the gas-phase dissociative ionization e⁻ + Cr(CO)5(N2) → Cr(CO)5 + N2⁺ + 2 e⁻ by PBE0-D3(BJ)//ωB97X-D3(BJ) → thermodynamic threshold (T = 0 K) 16.67 eV
Sn atom dissolved interstitially in amorphous Ti$_{47}$N$_{33}$O$_{20}$, relaxed from the largest voids, mean over sites by PBEsol on r2SCAN geometries (remark: the same calculation in r2SCAN missed its lab check; a learned potential made the glass; some hops end in hardly any well; other atoms move most in some hops; single hops understate the barrier to diffusion) → smallest single-jump activation barrier 2.18 eV, transition-state solution energy for the easiest hop, relative to bulk tin 3.88 eV
diamond-cubic Ge (space group Fd-3m), Bi on Ge's site next to interstitial H, at the measured lattice, charge 0 by r2SCAN meta-GGA (remark: such values missed their lab check; one k-point can split like atoms by about 0.3 eV) → initial-state Ge 2p BE shift vs. pristine bulk (one atom, 0.7 Å from defect center) -0.46 eV, initial-state Ge 2p core-level shift (CLS) in binding energy vs. pristine bulk, mean over 3 atoms 2.5 Å from the defect centre -0.11 eV, initial-state Ge 2p core-level shift (CLS) in binding energy vs. pristine bulk, mean over 3 atoms 4.0 Å from the defect centre -0.09 eV, initial-state Ge 2p core-level shift (CLS) in binding energy vs. pristine bulk, mean over 3 atoms 4.3 Å from the defect centre 0.00 eV, initial-state Ge 2p core-level shift (CLS) in binding energy vs. pristine bulk, mean over 3 atoms 4.6 Å from the defect centre 0.00 eV, initial-state Ge 2p BE shift vs. pristine bulk (one atom, 4.8 Å from defect center) 0.01 eV
Pt2Al3 (space group P-3m1), free-standing 0.44 nm diameter [0001] nanowire, 5 atoms per repeat, as Al3Pt2, 300 K, current along the wire by PBEsol on rescaled r2SCAN geometries (remark: not checked against measurements) → ballistic conductance 1.02 G₀, ballistic conductance normalised to cross-sectional area 0.518 ×10¹⁵ S/m², per-area ballistic conductance ratio (G/A)/(G/A)_bulk 1.57, conductivity relative to bulk at the same constant relaxation time 1.77